compound; symmetry; case; functional; remark; lattice thermal conductivity at 200 K [W/(m K)]; lattice thermal conductivity at 400 K [W/(m K)]; lattice thermal conductivity at 600 K [W/(m K)]
C; Fd-3m; Cd on C's site, charge -2, no free-carrier scattering, 1e20 defects/cm³; PBEsol (partly with r2SCAN force constants) + T-matrix and Boltzmann transport; "the same calculation in r2SCAN missed its lab check on dopants that give free carriers; from a small supercell, whose images affect the defect strongly"; 640; 432; 387